With DFT-PBE, we obtain for nickel replacing zinc in ordered Mg$_{0.5}$Zn$_{0.5}$O (space group P3m1) (substituted fraction x = 1/9) a net magnetic moment of the simulation cell (spin only) of 2 Bohr magnetons and a highest spin magnetic moment among all atomic sites of 1.539 Bohr magnetons.
With DFT (LDA), we obtain for a neutral cadmium-site vacancy in MgCdZnTe$_3$ (space group P3m1) (periodic cell with 24 atoms) (remark: doubtful) a net magnetic moment of the simulation cell (spin only) of 0.203 Bohr magnetons and a highest spin magnetic moment among all atomic sites of 0.037 Bohr magnetons.
With DFT-PBE, we obtain for a neutral oxygen-site vacancy (next to 1 Ti) in Ba$_3$ZrTi$_2$O$_9$ (space group Cmm2) (periodic cell with 30 atoms) (remark: doubtful: the moment doesn't fit the electron count, so bands are partly filled on this k-mesh) a net magnetic moment of the simulation cell (spin only) of 1.771 Bohr magnetons and a highest spin magnetic moment among all atomic sites of 0.592 Bohr magnetons.
With DFT-PBE, we obtain for a neutral Ba vacancy in Ba2ZrTiO6 (space group Fm-3m) (40-atom cell) (remark: doubtful) a net magnetic moment of the simulation cell (spin only) of 0.001 Bohr magnetons.
With r2SCAN+D3(BJ)-ATM, we obtain for a neutral scandium-site vacancy (site 2 of 4) in ordered Sc$_{0.75}$In$_{0.25}$N (space group C2/m) (periodic cell with 32 atoms) (remark: doubtful: the moment doesn't fit the electron count, so bands are partly filled on this k-mesh) a net magnetic moment of the simulation cell (spin only) of 1.756 Bohr magnetons and a highest spin magnetic moment among all atomic sites of 0.327 Bohr magnetons.
With DFT-PBE, we obtain for a neutral tin-site vacancy in ordered Sn$_{1.5}$Ge$_{1.5}$N$_4$ (space group P$\bar{6}$) (periodic cell with 28 atoms) a net magnetic moment of the simulation cell (spin only) of 4.001 Bohr magnetons.
With DFT-PBE, we obtain for a neutral Cl vacancy in RbNiCl3 (space group P63/mmc) (30-atom cell) a net magnetic moment of the simulation cell (spin only) of 11 Bohr magnetons and a highest spin magnetic moment among all atomic sites of 1.456 Bohr magnetons.
Calculations on Ta substituting for Ge in GeSiO4 (space group Cmmm) (1 in 4) with DFT (r2SCAN) yield a net magnetic moment of the simulation cell (spin only) of 1 Bohr magnetons and a highest spin magnetic moment among all atomic sites of 0.722 Bohr magnetons.